Simulation summary

| Formula | Space group | Method | First-step mass loss due to S release [%] |
|---|---|---|---|
| HfLi2S3 | P2_1/m, No. 11 | rev-vdW-DF2 | 11.1 |